Calculated properties

Task: estimate the r2SCAN+rVV10 result for LuY₃C₄Cl₄ (Cm).
Answer: net magnetization 0.0 Bohr magnetons per atom

Q: What does r2SCAN give for Ti₂Nb₂CN₃ (R3̄m)?
A: The E_f is -1.4 eV/atom.

Task: estimate the r2SCAN result for PbTiGeO₅ (C2/c).
Answer: E_f -2.3 eV/atom

Q: What does HSE06 give for SiTeO₄ (Pnma) (remark: without LO-TO splitting)?
A: The highest optical phonon frequency at Γ is 1040 cm-1.